Ru-for-Cu substitution at the (211) twin boundary in θ-CuAl₂, energetically preferred site, 0.74 nm² of boundary area per solute atom by r2SCAN → shortest Ru-Al distance from the solute 2.44 Å, shortest Ru-Cu distance from the solute 2.52 Å, Voronoi volume of the Ru solute 11.9 Å³
c-In₂O₃, Ga_In-V_In complex, at In sites with 6 O neighbors (average 2.19 Å) and 6 O neighbors (average 2.19 Å), spin moment 3 μB in the +2 charge state and 2 μB in the +1 charge state by DD-r2SCAN (remark: the same atoms are lower as another defect) → transition level above valence band (+2/+1) 1.10 eV, transition level below conduction band (+2/+1) 2.42 eV
amorphous oxide of In and Ga in the atomic ratio 1:5, O atom (bonded to 1 In and 3 Ga; 2.39 Å from the defect) at an O vacancy (charge 0; the missing O was bonded to 1 In and 2 Ga; nearest metals In at 1.4 Å, Ga at 1.5 Å, Ga at 2.5 Å, In at 3.4 Å and Ga at 3.6 Å) by r2SCAN (remark: not checked against measurements; a learned potential made the glass; with the core hole its sign may differ) → initial-state O 1s binding-energy shift (relative to its element's mean in the defect-free film) 0.48 eV, initial-state O 1s binding-energy shift (relative to the same atom without the defect) 0.25 eV
O₂ on hydroxylated m-ZrO₂ (1̄11) with 2.3 on-top OH, 2.3 bridging OH and 2.3 co-adsorbed H₂O molecules per nm², molecular adsorption, coverage 0.75 nm⁻² by r2SCAN+rVV10 → deformation energy of the surface 0.01 eV, deformation energy of the adsorbate 0.00 eV, interaction energy of the deformed adsorbate and surface -0.24 eV, nonlocal dispersion term of the adsorption energy -0.12 eV, zero-point energy change on adsorption 0.02 eV, highest harmonic wavenumber of the adsorbate 1612 cm-1
non-crystalline In–Ga–Zn oxide with [In]:[Ga]:[Zn] = 1:4:1, Ga atom (bonded to 4 O; 3.37 Å from the defect) at an O vacancy (charge +2; the missing O was bonded to 2 Ga and 1 Zn; nearest metals Ga at 1.9 Å, Zn at 2.1 Å, Ga at 2.6 Å, Ga at 3.4 Å and Ga at 3.4 Å) by LAK on r2SCAN geometries (remark: such values missed their lab check; a learned potential made the glass; includes a lasting rearrangement of the glass; the sign means little, as η is near 1) → quadrupole coupling C_Q of ⁷¹Ga 10.1 MHz
Al2O3 on 4H-SiC(0001), O atom (bonded to 4 Al at 1.84 to 2.20 Å; 4.3 Å from the defect's centre; 3.1 Å into the amorphous Al2O3 from the interface at the Si face (0001) of 4H-SiC) at an O vacancy (charge +2; 5.3 Å into the amorphous Al2O3 from the interface at the C face (000-1) of 4H-SiC) in a stack by HSE06 ΔSCF (remark: atoms' shifts narrowly missed their lab check; one small model of the interface; includes a wider rearrangement of the stack; not converged with the cell's size) → core-level O 1s binding-energy shift (relative to the mean line inside the amorphous Al2O3 without the defect) 0.27 eV
GaN(10-10), with one F on each top Ga and one H on each top N, O atom (in Cl2MoO2; bonded to Mo) of reacted MoO2Cl2 (turned into Cl2FMoO2 (with F from the slab, on F and Ga)), coverage 1.01 per nm² by PBEsol ΔSCF on r2SCAN+rVV10 geometries (remark: its lab check passed, but had no case like this; other products may be lower) → core-level O 1s binding energy (from the vacuum level of the adsorbate-free surface, calibrated to one measured line) 537.52 eV
amorphous InGaZnO4, In atom (bonded to 4 O; 3.89 Å from the defect) at an O vacancy holding one H (charge -1; as H on metal; the missing O was bonded to 3 In and 1 Zn; nearest metals In at 1.7 Å, Zn at 1.7 Å, In at 2.1 Å, In at 2.5 Å and Ga at 3.6 Å) by r2SCAN (remark: not checked against measurements; a learned potential made the glass; it may ionize in a larger cell; metals trap two of the electrons, and in HSE06 such forms are almost never as stable as charge +1; without the cell's charged background, about 0.2 eV higher per unit of positive charge; with the core hole its sign may differ) → initial-state In 1s binding-energy shift (relative to its element's mean in the defect-free film) -0.08 eV, initial-state In 1s binding-energy shift (relative to the same atom without the defect) 0.04 eV
the product complex of the gas-phase protolysis Cu(P(CH3)3)Cp + HCOOH → Cu(P(CH3)3)(HCOO) + CpH, singlet by ωB97X-D3(BJ) → H-C distance (bond that the reaction forms) 1.10 Å, H-C Mayer bond order (bond that the reaction forms) 0.91
InGaAs2, recoiling Ga atom, CuAu-ordered zinc blende structure, bonded to 4 As, 144-atom cell at 0 K, kicked along [-0.75 1 0.93], 65° from pointing at a bonded neighbour, on a line that passes 2.0 Å from the In atom 3.6 Å ahead, one trajectory after a recoil of 8.29 eV by r2SCAN molecular dynamics → time of the highest potential energy 218.1 fs, distance of the struck atom from its site (at the highest potential energy) 4.68 Å, closest As-As approach in the cell 3.37 Å, closest As-Ga approach in the cell 2.27 Å, closest As-In approach in the cell 2.43 Å, closest Ga-Ga approach in the cell 2.62 Å
Cu substituting for Sc at the Σ3 (112)[1-10] symmetric tilt grain boundary in L12 Al3Sc, 1.22 solute atoms per nm² by LAK + Landauer transport (remark: the same calculation in r2SCAN missed its lab check on pure metals' clean boundaries; the solute changed the boundary's structure; may not be converged) → specific resistance added to the clean boundary's -0.070 fΩ m², specific resistance 1.71 fΩ m², mean electron reflection probability 48.9 %, Landauer conductance per area 0.2867 ×10¹⁵ S/m²
non-crystalline In–Ga–Zn oxide with [In]:[Ga]:[Zn] = 1:3:6, O atom (of a hydroxyl; neighbours Zn at 1.94 Å (which has 5 O), In at 2.19 Å (4 O), Ga at 2.32 Å (5 O); H at 0.988 Å; 0.99 Å from the defect) at interstitial H (charge -1; as a hydroxyl; nearest metals Zn at 2.4 Å, Zn at 2.4 Å, Ga at 2.6 Å, In at 2.7 Å and Ga at 3.0 Å) by LAK on r2SCAN geometries (remark: such values missed their lab check; a learned potential made the glass; metals trap two of the electrons, and in HSE06 such forms are almost never as stable as charge +1; includes a lasting rearrangement of the glass) → quadrupole coupling C_Q of ¹⁷O -5.27 MHz, field-gradient asymmetry η 0.12
clean C54-TiSi₂(001), O atom (bonded to Si and Ti of the surface) of reacted SOCl2 (split into S (on Si and Ti), O (on Si and Ti) and 2 × Cl (on Ti)), 0.64 nm⁻² coverage by r2SCAN+rVV10 (remark: the thin slab distorts; the surface is metastable, as it has a lower form; other products may be lower) → bond length O-Si (to the surface) 1.66 Å, bond length O-Ti (to the surface) 1.88 Å, height above the adsorbate-free surface's top heavy atom 1.2 Å
non-crystalline In–Ga–Zn oxide with [In]:[Ga]:[Zn] = 1:3:2, O atom (bonded to 1 In and 2 Ga; to 1 In, 2 Ga and 1 Zn without the defect; 2.46 Å from the defect) at interstitial H (charge -1; as H on metal; nearest metals In at 1.9 Å, Ga at 1.9 Å, Zn at 2.0 Å, Ga at 3.1 Å and Ga at 3.3 Å) by LAK on r2SCAN geometries (remark: such values missed their lab check; a learned potential made the glass; usually not the lowest form at this charge) → quadrupole coupling C_Q of ¹⁷O 4.85 MHz
substitutional W_Si near the interface of SiO₂ on a Si₃N₄ substrate, 1.2 Å into the amorphous SiO2 from interface 2, at a site bonded to 1 N + 3 O, Fermi level at the VBM of amorphous Si3N4, against bcc W and Si by HISS (remark: one site in one model; a hybrid's energy for a metal is a doubtful reference; not checked against measurements) → formation energy (charge +2) 2.69 eV, formation energy (charge +1) 2.45 eV, formation energy (charge 0) 4.50 eV
monoclinic HfO₂ (space group #14), Lu_Hf-Liᵢ complex, most stable configuration of each charge state by r2SCAN (remark: not checked against measurements) → lowest principal value of the elastic dipole (positive if it expands the crystal) (charge 0) 3.8 eV, middle principal value of the elastic dipole (positive if it expands the crystal) (charge 0) 8.0 eV, highest principal value of the elastic dipole (positive if it expands the crystal) (charge 0) 13.3 eV